At the rev-vdW-DF2 level, the reaction Ru(acac)3* → Ru(acac)2* + acac* on Ru(0001) precovered with 3.8 NH per nm² (1.59 nm² cell, acac: acetylacetonate) (remark: the barrier may be too high, as the path starts above the reactants' lowest state; DFT didn't follow the whole path) shows a ruthenium-oxygen distance in the activated complex (bond being broken) of 2.10 Å, a magnitude of the TS imaginary frequency with the slab atoms held fixed of 18 cm-1, a net adsorbate charge at the transition state from Bader analysis of -1.40 e and a ZPE correction to the forward barrier of -0.01 eV.